Computed values

r²SCAN+rVV10 run on Ni2Si3 (space group P63/mmc) finished: ΔHf = -0.40 eV atom⁻¹
r²SCAN+rVV10 run on Ge2BiSbSe6 (space group R3) finished: harmonic average of the effective mass of holes over crystal directions = 0.390 m0, GeBiSe3–GeSbSe3 mixing energy (R-3 endmembers as reference) = 0.064 meV per atom
HSE06+D3(BJ) run on Hf3TeSe (space group Cmcm) finished: density of states within about 0.4 eV of the Fermi energy = 0.295 states/eV per atom, Hf3Te2–Hf3Se2 mixing energy (I4/mmm endmembers as reference) = 22.05 meV per atom
r2SCAN meta-GGA run on half-Heusler PtTiGe, +1.5% biaxial strain parallel to (110) finished: lowest zone-centre optic mode frequency (negative when imaginary) = 186.4 1/cm, mean electronic dielectric constant ε∞ = 17.81, n∞ (orientational average) = 4.220
DFT-LDA run on AlZnAgTe3 (space group P1) finished: calculated electronic band gap = 0.67 eV
HSE06+D3(BJ) run on C5Sb4 (space group R3c) finished: calculated electronic band gap = 0.19 eV
PET-OMat-S (machine-learned potential) run on MnPt2 (space group Immm) (remark: not the ground state; without LO-TO splitting) finished: highest optical phonon frequency at Γ = 205 1/cm
optB88-vdW run on GeSi4C4Sn (space group P3m1) (remark: doubtful: it includes the strain energy of another functional's geometry) finished: ΔHf = 0.27 eV atom⁻¹